Within optB86b-vdW, an 8-layer stack of H-MoTe2 in AbA BcB CaC AbA BcB CaC AbA BcB stacking (sites lettered from the bottom, anions in capitals) (remark: not checked against measurements) is found to have a spacing between the facing atomic planes of layers 7 and 8 (from the bottom) of 3.450 Å.